Calculations on Sc3PuS6 in P21/m with r²SCAN yield an energy above the convex hull of 16 meV atom⁻¹, a cohesive energy of 5.48 eV/atom, a D_calc of 4.60 g/cm³ and a spin-orbit-corrected formation energy per atom of -2.165 eV/atom. Calculations on VRhGa in P6_3/mmc with r²SCAN yield a spectral width of the indefinite-permittivity range of 0.02 eV and a mean interband ε″ (800–2500 nm) of 47. Calculations on Ag7BiF12 in R-3 with r²SCAN yield a magnetic moment of 0.10 μB per atom. With r2SCAN shifted to the HSE06 gap, we obtain for CaIrF6·2H2O in P2_1/c a long-wavelength index of refraction of 1.57, an ion-clamped dielectric constant of 2.48, a n(589 nm) of 1.61, an optical anisotropy Δn in the long-wavelength limit of 0.033, a birefringence (λ = 589 nm) of 0.033 and an energy at which direct absorption first reaches 1 per micrometre of 2.27 eV. With r²SCAN, we obtain for BaInGa in P4/nmm a mean atomic volume of 30.8 Å^3/atom. With r²SCAN, we obtain for YMg5Rh6 in Cmmm an intensity reflection coefficient at 450 nm of 51 %, an intensity reflection coefficient at 550 nm of 56 %, an intensity reflection coefficient at 633 nm of 58 % and an intensity reflection coefficient at 650 nm of 58 %. With r²SCAN, we obtain for Zr2Ni2IrPtAl2 in P-4m2 a mean atomic volume of 15.4 Å^3/atom. With r²SCAN, we obtain for Sc2Pt2GeSi3 in Cm a B0 of 137 GPa. With r2SCAN+rVV10 shifted to the HSE06 gap, we obtain for TlTbCdCl6 in P-31c a long-wavelength index of refraction of 1.81, an ion-clamped dielectric constant of 3.26, a n(589 nm) of 1.84, an optical anisotropy Δn in the long-wavelength limit of 0.008, a birefringence (λ = 589 nm) of 0.009 and an Abbe number (νd) of 30. Calculations on dichromium phosphide in P-62m with r²SCAN yield an average QTAIM charge of Cr of 0.75 e and an average QTAIM charge of P of -1.50 e. Calculations on YAuSi in P6_3/mmc with r²SCAN yield an unscreened Drude ħω_p of 3.65 eV, an unscreened plasma energy (minimum over polarisation directions) of 3.30 eV, an energy of the lowest plasmon mode of 14.40 eV, a localised surface plasmon Q factor (−ε1/ε2) for 633 nm light of 0.47, a solar absorptance of an opaque sample of 48 % and a visible light transmittance of a 10 nm film of 41 %. With r²SCAN, we obtain for TlCu6S4 in I4/mmm a Tl-6s N(EF) per eV per Tl atom of 0.020, a Tl-6p N(EF) per eV per Tl atom of 0.031, a Cu-3d N(EF) per eV per Cu atom of 0.36 and a S-3p N(EF) per eV per S atom of 0.53.